Computed values

With PET-MAD (a learned potential), we obtain for the Mo Σ27(552) grain boundary a grain boundary energy (GBE) of 1.975 J m⁻² and an excess free volume of 0.240 angstrom. With PET-MAD (a learned potential, grain ang: 24, relaxed ang: 18), we obtain for the Cu Σ11(332) grain boundary a grain boundary energy (GBE) of 0.755 J m⁻² and an excess free volume of 0.235 angstrom.